Crystal & Symmetry & Theory & Result \\
\hline
W3Ta4Mo5 & Imm2 & PET-OMAD-S (machine-learned potential) & cell volume per atom 16.1 Å³ per atom \\
molybdenum tin germanide Mo$_{2}$Sn$_{3}$Ge & #42 & GGA-PBEsol & Debye temperature (elastic) 381.1 K \\
Ti-Ta-Mn compound TiTa$_{2}$Mn$_{3}$ & #123 & GGA-PBEsol & net magnetization 0.05 μB/atom \\
Ni-Au-Pb compound Ni$_{2}$AuPb & #225 & r²SCAN & cell volume per atom 15.3 Å³ per atom \\